DFT results

* AlScY$_2$O$_6$ [No. 225]: PBE mean electron mass 0.50 m_e
* Nb$_2$SrBa$_3$O$_9$ [No. 194]: PBEsol (remark: doubtful) mean electron mass 1.56 m_e